Calculated properties

4H-SiC, Si-site Li, Wyckoff 2a site, 4-fold coordinated by C, mean neighbour distance 1.88 Å
functional: r2SCAN with HSE06 band edges
remark: the host's gap may be too narrow
transition level above valence band (0/-1): 1.29 eV
transition level below conduction band (0/-1): 1.84 eV
transition level above valence band (-1/-2): 1.74 eV
transition level below conduction band (-1/-2): 1.40 eV

monoclinic HfO2, Hf-site Ag, spin state with total moment 0 μB for defect charge +1 and 1 μB for defect charge 0
functional: r2SCAN meta-GGA
remark: one charge is never the lowest (negative U); this method missed its lab check
transition level above valence band (+1/0): 0.46 eV
transition level below conduction band (+1/0): 4.12 eV